First-principles data

ScCuSTe (C2/m) was studied in GGA-PBEsol, where its VRH shear modulus G equals 29.66 GPa, its Hill-averaged Young's modulus equals 75.91 GPa, its ω_max(Γ) of the simulation cell equals 304.0 cm^-1, its polycrystalline Poisson's ratio ν (Hill average) equals 0.280, its longitudinal acoustic velocity (polycrystalline average) equals 4.273 km/s and its polycrystalline shear wave velocity equals 2.363 km/s.
ScAlCl6 (C2) was studied in rVV10, where its VRH shear modulus G equals 10.10 GPa, its Hill-averaged Young's modulus equals 25.97 GPa and its polycrystalline Poisson's ratio ν (Hill average) equals 0.286.
Within MACE-MPA-0 (machine-learned potential), Mn2AlSi2 (P-3m1) (remark: not the ground state) is found to have a VRH shear modulus G of 51.58 GPa, a Hill-averaged Young's modulus of 136.6 GPa, an elastic modulus C11 of 217.7 GPa, an elastic modulus C12 of 109.8 GPa, an elastic modulus C13 of 50.69 GPa and an elastic modulus C33 of 311.4 GPa.
Ba2Al (I4/mmm) was studied in PET-MAD-S 1.6 (machine-learned potential), where its VRH shear modulus G equals 8.22 GPa, its Hill-averaged Young's modulus equals 19.74 GPa, its elastic modulus C11 equals 36.27 GPa, its elastic modulus C12 equals 6.20 GPa, its elastic modulus C13 equals 8.02 GPa and its elastic modulus C33 equals 8.08 GPa.
Within r²SCAN+rVV10, Pt3S2Se4 (P3m1) is found to have a VRH shear modulus G of 31.63 GPa, a Hill-averaged Young's modulus of 77.30 GPa, an elastic modulus C11 of 187.9 GPa, an elastic modulus C12 of 58.52 GPa, an elastic modulus C13 of 28.46 GPa and an elastic modulus C33 of 23.05 GPa.
Within GGA-PBEsol, CsZn4P2As (P4/mmm) is found to have a VRH shear modulus G of 25.53 GPa, a Hill-averaged Young's modulus of 63.46 GPa, an elastic modulus C11 of 103.8 GPa, an elastic modulus C12 of 15.50 GPa, an elastic modulus C13 of 21.33 GPa and an elastic modulus C33 of 57.18 GPa.
Within BEEF-vdW, FrPtH (Cmcm) is found to have a VRH shear modulus G of 7.24 GPa, a Hill-averaged Young's modulus of 19.32 GPa, a polycrystalline Poisson's ratio ν (Hill average) of 0.334, a longitudinal acoustic velocity (polycrystalline average) of 1.913 km/s and a polycrystalline shear wave velocity of 0.955 km/s.
Within GGA-PBEsol, AuIn2SbTe2 (I-4m2) is found to have a VRH shear modulus G of 16.28 GPa, a Hill-averaged Young's modulus of 43.80 GPa, an elastic modulus C11 of 72.46 GPa, an elastic modulus C12 of 29.11 GPa, an elastic modulus C13 of 40.54 GPa and an elastic modulus C33 of 59.84 GPa.